{"formula": "Sr2Fe3O3Se2(100)", "sg": "No. 55", "case": "Fe termination above O", "xc": "DFT-r2SCAN", "moment within spheres of topmost atoms (Fe) [μB]": 3.04}